Co₂Ni₃Pd₃ (No. 10) was studied in r2SCAN, where its density of states N(E) averaged over approximately EF ± 0.2 eV equals 0.968 states/eV per atom, its DOS spin polarization near EF equals -73.23 % and its maximum spin magnetic moment on a single atom equals 2.039 Bohr magnetons.
Within PBEsol, Fe3Pt2Co3 (P-4m2) is found to have a density of states N(E) averaged over approximately EF ± 0.2 eV of 1.062 states/eV per atom, a DOS spin polarization near EF of -42.66 % and a maximum spin magnetic moment on a single atom of 2.675 Bohr magnetons.